{"formula": "cubic ZrN", "sg": "#225", "case": "in compression along [110], other stresses relaxed", "xc": "r2SCAN", "length of the most stretched Zr–N bond at 10% compressive strain [Å]": 2.309, "length of the most stretched Zr–N bond at 12% compressive strain [Å]": 2.310, "length of the most stretched Zr–N bond at 14% compressive strain [Å]": 2.311, "length of the most stretched Zr–N bond at 16% compressive strain [Å]": 2.305, "length of the most stretched Zr–N bond at 18% compressive strain [Å]": 2.297, "length of the most stretched Zr–N bond at 20% compressive strain [Å]": 2.289}